Simulation summary

## amorphous In-Ga oxide (In:Ga = 1:2), O atom (bonded to 2 In and 1 Ga; 2.43 Å from the defect) at an O vacancy holding two H (charge 0; as two H on metals; the missing O was bonded to 2 Ga; nearest metals Ga at 1.7 Å, Ga at 1.9 Å, Ga at 2.6 Å, In at 3.4 Å and In at 3.5 Å)
HSE06 on r2SCAN geometries results
remark: such values missed their lab check; a learned potential made the glass; includes a lasting rearrangement of the glass
¹⁷O NMR quadrupolar coupling parameter C_Q: 5.68 MHz

## amorphous Ga-Zn-O with Ga:Zn = 2:1, O atom (bonded to 3 Ga; 2.61 Å from the defect) at interstitial H (charge -1; as a hydroxyl; nearest metals Ga at 2.4 Å, Zn at 2.7 Å, Ga at 2.7 Å, Ga at 3.0 Å and Zn at 3.1 Å)
LAK on r2SCAN geometries results
remark: such values missed their lab check; a learned potential made the glass; metals trap two of the electrons
¹⁷O NMR quadrupolar coupling parameter C_Q: 5.13 MHz

## amorphous In-Zn oxide (In:Zn = 1:2), O atom (bonded to 2 In and 2 Zn; 2.66 Å from the defect) at interstitial H (charge -1; as a hydroxyl; nearest metals Zn at 2.2 Å, Zn at 2.5 Å, Zn at 2.6 Å, In at 2.8 Å and In at 2.9 Å)
r2SCAN results
remark: such values missed their lab check; a learned potential made the glass; it may ionize in a larger cell; metals trap two of the electrons, and in HSE06 such forms are almost never as stable as charge +1; the sign means little, as η is near 1
¹⁷O NMR quadrupolar coupling parameter C_Q: -2.76 MHz
quadrupole asymmetry parameter η: 0.92

## a-InGaZnO (In:Ga:Zn = 1:4:1), O atom (bonded to 1 In and 2 Ga; 3.95 Å from the defect) at interstitial H (charge +1; as a hydroxyl; nearest metals Ga at 2.3 Å, Zn at 2.3 Å, Ga at 2.4 Å, Ga at 2.5 Å and In at 2.8 Å)
HSE06 on r2SCAN geometries results
remark: such values missed their lab check; a learned potential made the glass
¹⁷O NMR quadrupolar coupling parameter C_Q: 5.55 MHz

## a-InGaZnO (In:Ga:Zn = 1:1:4), O atom (bonded to 4 Zn; 3.35 Å from the defect) at interstitial H (charge +1; as a hydroxyl; nearest metals Zn at 2.4 Å, Zn at 2.4 Å, Zn at 2.5 Å, Zn at 2.7 Å and In at 2.7 Å)
r2SCAN results
remark: such values missed their lab check; a learned potential made the glass
¹⁷O NMR quadrupolar coupling parameter C_Q: 1.40 MHz
quadrupole asymmetry parameter η: 0.31

## amorphous In-Ga oxide (In:Ga = 1:5), O atom (bonded to 1 In and 2 Ga; 3.77 Å from the defect) at an O vacancy (charge +2; the missing O was bonded to 3 Ga; nearest metals Ga at 1.8 Å, Ga at 1.9 Å, Ga at 3.3 Å, Ga at 3.5 Å and Ga at 3.6 Å)
r2SCAN results
remark: such values missed their lab check; a learned potential made the glass; includes a lasting rearrangement of the glass; the sign means little, as η is near 1
¹⁷O NMR quadrupolar coupling parameter C_Q: 4.00 MHz
quadrupole asymmetry parameter η: 0.98

## a-InGaZnO (In:Ga:Zn = 1:1:2), O atom (bonded to 1 In, 1 Ga and 2 Zn; 3.23 Å from the defect) at interstitial H (charge +1; as a hydroxyl; nearest metals Zn at 2.4 Å, Zn at 2.6 Å, Zn at 2.8 Å, Ga at 2.9 Å and In at 3.0 Å)
LAK on r2SCAN geometries results
remark: such values missed their lab check; a learned potential made the glass; includes a lasting rearrangement of the glass
¹⁷O NMR quadrupolar coupling parameter C_Q: 3.81 MHz

## amorphous In-Ga-Zn oxide (In:Ga:Zn = 2:3:1), O atom (bonded to 2 Ga and 1 Zn; 2.69 Å from the defect) at an O vacancy holding one H (charge -1; as H on metal; the missing O was bonded to 2 In and 1 Ga; nearest metals In at 1.6 Å, Ga at 2.4 Å, In at 2.4 Å, Ga at 2.8 Å and Zn at 3.1 Å)
LAK on r2SCAN geometries results
remark: such values missed their lab check; a learned potential made the glass; metals trap two of the electrons, and in HSE06 such forms are almost never as stable as charge +1
¹⁷O NMR quadrupolar coupling parameter C_Q: 5.24 MHz

## amorphous Ga-Zn-O with Ga:Zn = 1:5, O atom (bonded to 2 Ga and 1 Zn at 1.85 to 1.97 Å), no defects, quench #5
LAK on r2SCAN geometries results
remark: such values missed their lab check; a learned potential made the glass
¹⁷O NMR quadrupolar coupling parameter C_Q: 5.11 MHz

## a-InGaZnO (In:Ga:Zn = 10:1:1), O atom (bonded to 2 In and 1 Ga at 1.85 to 2.24 Å), no defects, quench #5
LAK on r2SCAN geometries results
remark: such values missed their lab check; a learned potential made the glass
¹⁷O NMR quadrupolar coupling parameter C_Q: -2.71 MHz

## amorphous In-Ga-O with In:Ga = 1:1, O atom (bonded to 3 In; 3.76 Å from the defect) at interstitial H (charge -1; as a hydroxyl; nearest metals Ga at 2.3 Å, Ga at 2.6 Å, In at 2.6 Å, Ga at 2.6 Å and In at 2.7 Å)
HSE06 on r2SCAN geometries results
remark: such values missed their lab check; a learned potential made the glass; metals trap two of the electrons, and in HSE06 such forms are almost never as stable as charge +1; includes a lasting rearrangement of the glass
¹⁷O NMR quadrupolar coupling parameter C_Q: 5.19 MHz

## amorphous In-Zn-O with In:Zn = 1:1, O atom (bonded to 2 In and 2 Zn; 3.79 Å from the defect) at an O vacancy holding one H (charge -1; as H on metal; the missing O was bonded to 3 In; nearest metals In at 2.1 Å, In at 2.2 Å, In at 2.3 Å, Zn at 3.1 Å and Zn at 3.2 Å)
r2SCAN results
remark: such values missed their lab check; a learned potential made the glass; it may ionize in a larger cell; metals trap two of the electrons, and in HSE06 such forms are almost never as stable as charge +1
¹⁷O NMR quadrupolar coupling parameter C_Q: -1.59 MHz
quadrupole asymmetry parameter η: 0.23